Simulation summary

With SevenNet-0 (machine-learned potential), we obtain for the point defect Au_{Ag} in tetragonal AgBa₄Rh₂ in I4̄2d (1 in 4) a substitution energy of -0.88 eV.

Calculations on the point defect Na_{Ti} in C15 Co₂Ti (1 in 8) with SevenNet-l3i5 (machine-learned potential) yield a substitution energy of 2.34 eV.

Calculations on Mg substituting for Zr in AlB2-type ZrB2 in P6/mmm (1 in 8) with DFT-HSE06 yield a substitution energy of 3.44 eV.

Calculations on the point defect Se_{S} (next to 2 In, 3 Na and 1 Tl) in monoclinic InNa₂S₄Tl in P2/m (1 in 16) with DFT-PBEsol yield a substitution energy of 0.23 eV.

Calculations on the point defect Ag_{In} in cubic InRh₇ in Fm3̄m (1 in 4) with DFT-PBEsol yield a substitution energy of 1.70 eV.

Calculations on the point defect Zn_{Mg} in tetragonal Ga₃MgY₄ in P4/mmm (1 in 4) with DFT-r2SCAN yield a substitution energy of -0.77 eV.

Calculations on the point defect Y_{Zr} in cubic AlLiPdZr in F4̄3m (1 in 8) with DFT-HSE06 (remark: doubtful: it includes the strain energy of another functional's geometry) yield a substitution energy of 0.49 eV.

With SevenNet-l3i5 (machine-learned potential), we obtain for the point defect Ca_{Sr} in rhombohedral IPSrZr in R3m (1 in 7) a substitution energy of 0.00 eV.

With DFT (LDA), we obtain for the point defect Te_{S} in monoclinic HfS₂Se₆Sn₃ in P2/m (1 in 4) (remark: doubtful: it includes the strain energy of another functional's geometry) a substitution energy of 0.82 eV.

Calculations on the point defect Li_{Mg} (site 1 of 2) in tetragonal Au₄HfMg₃ in P4/mmm (1 in 12) with MACE-MPA-0 (machine-learned potential) yield a substitution energy of 0.11 eV.

With SevenNet-l3i5 (machine-learned potential), we obtain for C substituting for N in Sc4SnBiN2 in P-6m2 (1 in 8) a substitution energy of 2.38 eV.

With DFT-r2SCAN, we obtain for the point defect Sb_{Ge} in monoclinic Ge₂Pd₃Pt in C2/c (1 in 8) a substitution energy of 0.55 eV.

With DFT (LDA), we obtain for C substituting for Si (site 9 of 10) in SnGeSi10 in P3m1 (1 in 40) (remark: doubtful: it includes the strain energy of another functional's geometry) a substitution energy of 2.17 eV.

Calculations on the point defect Mo_{Ta} in a sheet of PtSe₆Ta₂ (1 in 6) with r2SCAN-L yield a substitution energy of 1.38 eV.

With DFT-HSE06, we obtain for the point defect Sb_{Cu} in tetragonal Ag₂CuS₄Si in I4̄ (1 in 4) a substitution energy of -0.86 eV.

With BEEF-vdW, we obtain for the point defect Mg_{In} (2-fold site) in monoclinic Bi₂In₂Sn in C2/m (1 in 12) (remark: doubtful: it includes the strain energy of another functional's geometry) a substitution energy of -0.09 eV.

With DFT-PBEsol, we obtain for the point defect Al_{Mo} in gamma-molybdenum monocarbide in P6̄m2 (1 in 18) a substitution energy of 2.88 eV.

With DFT-PBEsol, we obtain for the point defect O_{N} (site 1 of 2) in tetragonal CN₃Ti₈ in P4̄m2 (1 in 6) a substitution energy of -1.55 eV.

Calculations on the point defect W_{Bi} in hexagonal Bi₂Ge₃O₉ in P6₃/m (1 in 4) with DFT-r2SCAN yield a substitution energy of 2.26 eV.

Calculations on the point defect Si_{Bi} (site 2 of 2) in orthorhombic Bi₂O₅Sr₂ in Pnma (1 in 8) with DFT-HSE06 (remark: doubtful: it includes the strain energy of another functional's geometry) yield a substitution energy of -2.99 eV.

With DFT-PBEsol, we obtain for the point defect Ag_{Ti} in monoclinic HfMoSi₆Ti in P2 (1 in 4) a substitution energy of 3.70 eV.

With BEEF-vdW, we obtain for the point defect Si_{In} in tetragonal InPd₂Zn in P4/mmm (1 in 8) (remark: doubtful: it includes the strain energy of another functional's geometry) a substitution energy of 0.43 eV.

Calculations on As substituting for Te (site 2 of 2) in Ga8Te2Se5S in P1 (1 in 4) with rVV10 (remark: doubtful) yield a substitution energy of 0.57 eV.

Calculations on Ir substituting for Ru in Ca2RuNiGe2 in P-4m2 (1 in 4) with AM05 (remark: doubtful: it includes the strain energy of another functional's geometry) yield a substitution energy of -0.33 eV.